DFT results

When neutral interstitial magnesium in Mg2Cd5ZnS8 [Cm] (32-atom host supercell, chemical potentials taken from the elemental phases) is calculated with HSE, the E_f is 1.81 eV. When a neutral vacancy on the molybdenum sublattice (next to 8 Mo) in Mo8Ru [I4/mmm] (Ru-rich case, periodic cell with 27 atoms) is calculated with PET-OMat-S (machine-learned potential), the E_f is 2.64 eV. We ran r²SCAN on a neutral titanium-on-molybdenum antisite (site 3 of 3) in TiMo3Ge7Si [Pm] (24-atom host supercell, chemical potentials taken from the elemental phases) and found that its E_f is -0.24 eV. When a neutral Au vacancy (next to 7 In and 1 Sb) in Au3In4Sb2 [P3m1] (36-atom cell, from the pure elements) is calculated with GGA-PBEsol, the E_f is 0.95 eV. We ran HSE on a neutral Ta-on-Cu antisite in TaCuGe [Pnma] (24-atom cell, from the pure elements) (remark: doubtful: it includes the strain energy of another functional's geometry) and found that its E_f is 0.98 eV. We ran HSE on a neutral vacancy on the phosphorus sublattice (5-fold site) in In2PSb [P-1] (36-atom host supercell, chemical potentials taken from the elemental phases) (remark: doubtful: it includes the strain energy of another functional's geometry) and found that its E_f is 0.86 eV. When a neutral vacancy on the zirconium sublattice (site 1 of 3) in HfZr3Ta2N6 [Cm] (36-atom host supercell, chemical potentials taken from the elemental phases) is calculated with HSE (remark: doubtful: it includes the strain energy of another functional's geometry), the E_f is 2.46 eV. We ran r²SCAN+SOC on a neutral Pd vacancy in SrPd2Au4 [I4/mmm] (28-atom cell, from the pure elements) and found that its E_f is 1.33 eV. When neutral interstitial selenium in Cd4HgSSe4 [Imm2] (30-atom host supercell, chemical potentials taken from the elemental phases) is calculated with r²SCAN, the E_f is 1.45 eV. We ran GGA-PBEsol on a neutral vacancy on the zinc sublattice in HfRhPtZn [I-4m2] (32-atom host supercell, chemical potentials taken from the elemental phases) and found that its E_f is 1.99 eV. When a neutral phosphorus-on-indium antisite in InAl4PAs4 [Imm2] (50-atom host supercell, chemical potentials taken from the elemental phases) is calculated with LDA (remark: doubtful: it includes the strain energy of another functional's geometry), the E_f is 2.03 eV. We ran r²SCAN on a neutral vacancy on the arsenic sublattice (site 3 of 6) in In4Al3As6Sb [Cm] (42-atom host supercell, chemical potentials taken from the elemental phases) (remark: doubtful) and found that its E_f is 2.81 eV. When a neutral vacancy on the calcium sublattice in CaCd3O4 [P4/mmm] (32-atom host supercell, chemical potentials taken from the elemental phases) is calculated with GGA-PBEsol, the E_f is 8.30 eV. We ran r²SCAN on a neutral vacancy on the antimony sublattice (next to 1 Ga and 3 In) in In3GaSb4 [Pmm2] (32-atom host supercell, chemical potentials taken from the elemental phases) (remark: doubtful) and found that its E_f is 2.60 eV. When a neutral Si vacancy (5-fold site) in La2Pt4SnSi3 [P-4m2] (30-atom cell, from the pure elements) is calculated with r²SCAN (remark: doubtful: it includes the strain energy of another functional's geometry), the E_f is 2.55 eV. We ran LAK on a neutral vacancy on the nitrogen sublattice (site 6 of 8) in Ge3Si3N8 [Cc] (28-atom host supercell, chemical potentials taken from the elemental phases) (remark: doubtful: it includes the strain energy of another functional's geometry) and found that its E_f is 4.77 eV.